Calculated properties

With SevenNet-0 (machine-learned potential), we obtain for Ta2ScLuO8 (space group P2) (remark: without LO-TO splitting) a highest phonon wavenumber at q = 0 (without LO–TO splitting) of 785 cm⁻¹.

With LDA, we obtain for a sheet of CrMoO6 a calculated band gap of 1.1 eV.

With PET-OMat-S (machine-learned potential), we obtain for Pt2TaSi3 (space group Pmc2_1) an arithmetic mean of the Voigt and Reuss shear moduli of 78.51 GPa, a Young's modulus (Voigt–Reuss–Hill average) of 204.3 GPa, a Poisson's ratio from the Hill-averaged bulk and shear moduli of 0.301, a polycrystalline longitudinal elastic wave velocity vl of 4.863 km s⁻¹, a polycrystalline transverse sound velocity of 2.595 km s⁻¹ and a θD^el of 345.7 K.

With PBEsol, we obtain for AgCu (space group P4/mmm) a calculated band gap of 0.0 eV.